Simulation summary

We ran hybrid DFT (HSE06) on Pb6S2SeTe3 (C2/m) (+0.75% biaxial strain in the (001) plane) and found that its calculated direct gap E$_{g}$,dir is 1.075 eV and its median energy of optical transitions is 2.782 eV.
We ran DFT (LDA) on C$_{7}$H$_{6}$N$_{4}$S (P$\bar{1}$) (under 1.5 GPa pressure) and found that its calculated direct gap E$_{g}$,dir is 1.795 eV.
We ran DFT (r2SCAN) on Cd2Nb2O7 (C2/m) (on the lattice of Ca2Nb2O7) and found that its calculated direct gap E$_{g}$,dir is 3.706 eV.
When InGaAlS3 (Cm) is calculated with HSE06+D3(BJ), the calculated direct gap E$_{g}$,dir is 2.397 eV.
When C$_{7}$H$_{8}$Te (P2$_{1}$) is calculated with N12, the calculated direct gap E$_{g}$,dir is 2.664 eV.
We ran PBEsol0 on AgCdGaTe$_{2}$Se (Cc) (ε$_{biax}$ = +1.5% in the (100) plane) and found that its calculated direct gap E$_{g}$,dir is 1.501 eV.
We ran HSE06+D3 on carbon disulphide (P4$_{2}$/mnm) and found that its calculated direct gap E$_{g}$,dir is 4.064 eV.
We ran B3LYP on Cd$_{4}$Te$_{3}$Se (P$\bar{4}$3m) (+1.6% (001) biaxial strain, out-of-plane dimension fixed) and found that its calculated direct gap E$_{g}$,dir is 1.528 eV.